ordered Ga0.25Al0.75 in Pm-3m, no. 221, spin-orbit: if heavy; linear response in r²SCAN; electron-phonon coupling strength: 0.53